Ga4Cu2Sc (R-3m) by SevenNet-0 (machine-learned potential) (remark: doubtful: it relaxed to a cell whose proportions differ from the given one's by over 8%) -> bulk modulus 80 GPa
Ta2SiP3 (P-4m2) by GGA-PBEsol -> bulk modulus 185 GPa
ScYGe2 (Amm2) by SevenNet-0 (machine-learned potential) -> bulk modulus 83 GPa
CuFe2Ca3O6 (C2/m) by PET-OMat-S (machine-learned potential) -> bulk modulus 96 GPa